| crystal | case | functional | remark | minimum interatomic distance between H of the adsorbed molecule and Ta of the substrate surface [Å] | Bader net charge of the adsorbate [e] |
|---|---|---|---|---|---|
| amorphous Ta2O5 with 4.7 OH per square nanometre, following O-H* + MoO2Br2 → O-MoO2Br* + HBr | H2 adsorbed, 1.27 nm² periodic slab model | r²SCAN+rVV10 | one patch of a glass that a learned potential made; the precursor's own reaction is doubtful; the reference surface relaxed to a lower form; the slab has a lower form | 3.49 | 0.00 |